Calculated properties

Fe2AsS3 (Pm, no. 6) was studied in r2SCAN meta-GGA, where its nearest neighbours (Fe–S) equals 2.22 Å and its nearest neighbours (As–S) equals 2.27 Å.